Computed values

bare Cu(111) versus β-Si3N4(0001) with 6.0 OH and 6.0 NH per nm², initial uptake of HfCl4 after the inhibitor acetylacetone (enol) (100 Pa; a layer with a one-molecule gap in each cell wherever it stays), precursor at 10 Pa / transition-state theory on r2SCAN+rVV10 (no better than guessing on published processes) (remark: this method missed its lab check on sticking probabilities; first steps on ideal surfaces, not a film's selectivity; the limits are for a further step that takes 1 s or no time; the slab has a lower form; this approach missed its lab check on selectivity; uptake on Cu(111) may be too high; uptake on hydroxylated Si3N4 may be too low) / lower-bound log₁₀ uptake-rate ratio, Cu(111)/hydroxylated Si3N4, at 150 °C 0.0 / lower-bound log₁₀ uptake-rate ratio, Cu(111)/hydroxylated Si3N4, at 250 °C 0.0 / upper limit of log10(uptake rate on Cu(111) / uptake rate on hydroxylated Si3N4) at 150 °C 6.8 / upper limit of log10(uptake rate on Cu(111) / uptake rate on hydroxylated Si3N4) at 250 °C 6.5